Computed values

cubic perovskite BaMoO$_{3}$ (Pm$\bar{3}$m) (uniaxial [001] strain of -1%) was studied in HSE12s, where its density of states within about 0.2 eV of the Fermi energy equals 0.327 states/eV per atom, its strain energy equals -0.209 meV atom⁻¹ and its σ$_{uniaxial}$ (tensile > 0) equals -0.595 GPa.
NaZnP (P6$_{3}$/mmc) was studied in PBEsol (remark: without LO-TO splitting), where its highest Γ-point phonon frequency equals 346 cm-1.
Within r2SCAN, MgHf$_{4}$InC$_{2}$ (P$\bar{6}$m2) is found to have a density of states within about 0.2 eV of the Fermi energy of 0.425 states/eV per atom.
Ti2SiN (R3m) was studied in r2SCAN, where its computed band gap equals 0.00 eV.
LuMoO4Br (P-1) was studied in HSE06, where its E$_{form}$ equals -2.46 eV atom⁻¹.
In2AlAs2P (Cm) was studied in r2SCAN, where its E$_{form}$ equals -0.47 eV atom⁻¹.
Nb$_{2}$GaC MAX phase (+2.4% (10$\bar{1}$0) biaxial strain, out-of-plane dimension fixed) was studied in CHGNet 0.3.0 (machine-learned potential) (remark: without LO-TO splitting), where its highest Γ-point phonon frequency equals 421 cm-1.
BaAgAl6 (P4/mmm) was studied in r2SCAN+SOC, where its density of states within about 0.2 eV of the Fermi energy equals 0.276 states/eV per atom.
Within PBEsol, RuCo2Ga (Fm-3m) (on the lattice of FeCo2Ga) is found to have a magnetization M of 0.95 μB/atom.
Within r2SCAN, Sc$_{3}$Ru$_{2}$Pt (Cmmm) (same cell size and shape as Sc$_{3}$Ru$_{2}$Ni) is found to have an electrical resistivity at 300 K of 5.0 μΩ·cm.
Within HSE06, Ag$_{2}$Au$_{2}$Sn (Cm) is found to have an E$_{form}$ of -0.06 eV atom⁻¹.
Rb$_{2}$VF$_{4}$ (I4/mmm) (biaxial ε$_{∥}$ = +0.5%, (001) plane) was studied in r2SCAN+D3(BJ), where its cell volume per atom equals 17.0 Å³/atom.